| Formula | Space group | System | Theory | Remark | Result |
|---|---|---|---|---|---|
| clean Al(111) | - | Ru atom (bonded to 4 O) of intact adsorbed RuO4, areal coverage of 0.91 per square nanometer | r²SCAN+rVV10 | at best metastable, as a reacted form is lower | length of the shortest ruthenium–oxygen bond 1.66 Å; largest bonded Ru–O distance 1.87 Å; z coordinate relative to the highest non-hydrogen atom of the slab without adsorbate 3.0 Å |
| single Pt adatom at a type-A step edge (square microfacet) of Ir(111) | - | - | RPBE | - | E(step foot) − E(terrace) -1.041 eV |
| inverse spinel Zn2SnO4 | #91 | Cu_Sn center | DD-RSH-CAM | this charge state isn't settled | nearest-neighbor Cu-O distance (charge state -2) 1.97 Å; displacement of Cu from the lattice site in charge state -2 0.04 Å |
| Ru | #225 | under equibiaxial tensile strain in the (100) plane, relaxed along the normal | DFT (PBEsol) | past the first instability in r2SCAN | average in-plane true stress at 6% biaxial strain 26.2 GPa; average in-plane true stress at 8% biaxial strain 31.9 GPa; average in-plane true stress at 10% biaxial strain 35.3 GPa; average in-plane true stress at 11.3% biaxial strain 36.1 GPa; average in-plane true stress at 12% biaxial strain 36.1 GPa; average in-plane true stress at 12.5% biaxial strain 35.5 GPa |
| hydroxylated monoclinic ZrO2(001), with 7.5 bridging OH per nm², after adsorbing 7.5 HF per nm² | - | 1.07 nm² cell | r²SCAN+rVV10 | a rebuilt layer, which a real surface needn't reach | ΔE_vac vs. the unmodified surface (referenced to the potential deep in the slab) -0.18 eV |
| amorphous indium-gallium oxide (3:1 In:Ga) | - | O atom (of those within 4 Å) whose 1s level changes most at interstitial H (charge -1) | HSE06 ΔSCF on r²SCAN geometries | not checked against measurements; a learned potential made the glass; some sites may ionize in a larger cell; some sites aren't minima in HSE06; some sites include a lasting rearrangement of the glass; most sites probably have a lower form | O 1s XPS BE shift variability between sites (1 SD, n = 34) 0.40 eV |
| amorphous In-Ga-Zn oxide (In:Ga:Zn = 2:1:3) | - | In atom (bonded to 5 O at 2.05 to 2.27 Å), defect-free, quenched sample 3 | LAK on r²SCAN geometries | such values missed their lab check, which had only other elements; a learned potential made the glass | ¹¹⁵In quadrupolar coupling constant C_Q -138 MHz |
| amorphous In-Ga-Zn oxide (In:Ga:Zn = 3:2:1) | - | Ga atom (bonded to 4 O; 2.76 Å from the defect) at an O vacancy holding two H (charge +2; as one H on metal and a hydroxyl; the missing O was bonded to 2 In and 1 Ga; nearest metals In at 2.0 Å, In at 2.1 Å, Ga at 2.8 Å, Ga at 3.0 Å and Ga at 3.4 Å) | r2SCAN meta-GGA | such values missed their lab check; a learned potential made the glass | ⁷¹Ga NMR quadrupolar coupling parameter C_Q 12.5 MHz; EFG asymmetry parameter η 0.35 |
| fluorinated (110) surface of rutile GeO2, with terminal and bridging F at 5.6 and 5.6 nm⁻² respectively | - | etch step *GeF2 + *O + HF(g) + HF(g) → *GeF2-F + *O-H + HF(g) (HF splitting its H-F bond over GeF2 and O, with a second HF as the proton's relay), site Ge initially bonded to O at 1.84, 1.84, 1.86, 1.86 Å and F at 1.92, 1.92 Å, 1.07 nm² cell | r²SCAN+rVV10 | not checked against measurements; other bonds change too; sensitive to the slab's thickness; the product isn't quite the equation's | reverse barrier from the adsorbed products 0.14 eV |
| SiBr2I2 on Si-terminated Mo5Si3(110) | - | - | detailed balance with unit sticking on r²SCAN+rVV10//rev-vdW-DF2 | the same calculation in rev-vdW-DF2 missed its lab check on binding energies | log10 of the desorption rate constant in s⁻¹ at 200 °C -7.2; log10 of the desorption rate constant in s⁻¹ at 300 °C -2.9; log10 of the desorption rate constant in s⁻¹ at 400 °C 0.1 |
| Lu on W's site in free-standing monolayer 2H-WSe2 | - | - | r²SCAN+rVV10 | not checked against measurements | neutral defect formation energy referenced to hcp Lu and bcc W -0.42 eV |
| Ga dangling bond (backed by two As and one O) with Si in place of the Ga near the interface of Al2O3 on Ga-terminated GaAs(001) | - | 0.7 Å into GaAs from interface 1 (cation-terminated top (001) face of GaAs, in contact with Al2O3) | TASK | one site in one model; the same calculation in HSE06 missed its lab check | (+1/0) charge transition level above the VBM of GaAs 0.56 eV |
| reaction HI* + O* → OH* + I* on Si-terminated ZrSi2(021) (axes c < a < b) | - | - | RPBE//rev-vdW-DF2 | not checked against measurements | ΔE_rxn (species adsorbed separately) -1.37 eV |
| sapphire (Al2O3) | - | V_Al-Zn_Al, charge -2, spin 1, about C1 symmetry, nucleus: O with 3 Al at 1.82 to 2.01 Å and 1 Zn at 2.15 Å, 4.92 Å from the atom with the most spin | r²SCAN on HSE06 geometries | in a test radical the isotropic part was over 25% off the all-electron value | isotropic hyperfine parameter a for ¹⁷O -17.7 MHz; ¹⁷O dipolar hyperfine coupling T (A∥ = a_iso + 2T) -10.7 MHz |
| clean Ag(111) | - | Cl atom (bonded to 3 Ag of the surface) of the adsorbed product of the step TiCl4 → TiCl3* + Cl*, areal coverage of 0.87 per square nanometer | r²SCAN ΔSCF on r²SCAN+rVV10 geometries | not checked against measurements; the product may have lower forms | Cl 2p3/2 binding energy shift relative to Cl bonded to Ti in gas-phase TiCl4 (work function of the adsorbate-free surface added) -3.94 eV; Cl 2p3/2 BE shift, initial-state part (adsorbate-free surface WF added, reference: Cl bonded to Ti in gas-phase TiCl4) -1.32 eV; electronic relaxation part of the work-function-corrected chlorine 2p3/2 XPS shift vs. Cl attached to Ti in TiCl4 vapour (Φ of the adsorbate-free surface added) -2.62 eV |
| amorphous In-Ga-Zn oxide (In:Ga:Zn = 1:4:1) | - | In atom (with a share of the trapped electrons; neighbours O at 2.23, 2.33, 2.41 and 2.53 Å; nearest metal Ga at 3.05 Å; 3.9 Å from the defect) at interstitial H (charge -1; as a hydroxyl; nearest metals Ga at 2.3 Å, Ga at 2.5 Å, Ga at 2.5 Å, Ga at 2.6 Å and Ga at 2.7 Å) | r2SCAN meta-GGA | a learned potential made the glass; it may ionize in a larger cell; metals trap two of the electrons, and in HSE06 such forms are almost never as stable as charge +1 | s-electron gain inside the atomic sphere vs. the same atom with no defect 0.34 |